Computed values

compound & case & functional & remark & removal energy (at the easiest site found, with any ligands taken from the surface) [eV] \\
\hline
hydroxylated wurtzite ZnO(0001) carrying 5.6 μ-OH per nm², after 3.7 HCl per nm² were adsorbed & removal of one surface atom as H2O(g), 1.08 nm^2 surface supercell & rev-vdW-DF2//r2SCAN+rVV10 & not checked against measurements; a rebuilt layer, which a real surface needn't reach; an upper bound; the polar slab has an unscreened field & 1.24 \\
aluminum (100) surface, bare before adsorption, with 18.9 × 10¹⁴ F atoms/cm² adsorbed & removal of one surface atom as AlF(g), 1.27 nm^2 surface supercell & RPBE//r2SCAN+rVV10 & not checked against measurements; a rebuilt layer, which a real surface needn't reach; an upper bound & 1.32 \\
copper (110) surface, bare before adsorption, with 5.6 × 10¹⁴ N atoms/cm² adsorbed & removal of one surface atom as Cu(g), 0.72 nm^2 surface supercell & r2SCAN+rVV10 & not checked against measurements; a rebuilt layer, which a real surface needn't reach; an upper bound & 4.89 \\
F/diamond(100), coverage 19.8 F nm⁻², adsorbed on the clean 2×1 reconstruction with symmetric dimers & removal of one surface atom as CF4(g), 1.01 nm^2 surface supercell & r2SCAN+rVV10 & not checked against measurements; a rebuilt layer, which a real surface needn't reach; an upper bound; r2SCAN+rVV10's magnetism here may be an artefact; this coverage is unstable against its neighbours, or a lower structure was missed & -0.61 \\
Si(110), with one H on each top Si atom, after adsorbing 3.2 HF per nm² & removal of one surface atom as SiF4(g), 1.25 nm² cell & r2SCAN+rVV10 & not checked against measurements; a rebuilt layer, which a real surface needn't reach; an upper bound & 1.18 \\
hydroxyl-terminated bixbyite In$_2$O$_3$(111) (3.4 bridging OH nm⁻²) with an additional 3.4 HF nm⁻² adsorbed & removal of one surface atom as H2O(g), 1.78 nm^2 surface supercell & r2SCAN+rVV10 & not checked against measurements; a rebuilt layer, which a real surface needn't reach; an upper bound & 1.48 \\
initially bare GaN(10-10), after adsorbing 9.1 HCl per nm² & removal of one surface atom as NH3(g), 0.99 nm² cell & HSE06//r2SCAN+rVV10 & not checked against measurements; a rebuilt layer, which a real surface needn't reach; an upper bound & 0.57 \\
tungsten (110) surface, bare before adsorption, with 7.1 × 10¹⁴ H atoms/cm² adsorbed & removal of one surface atom as W(g), 0.85 nm^2 surface supercell & RPBE//r2SCAN+rVV10 & not checked against measurements; an upper bound & 9.05 \\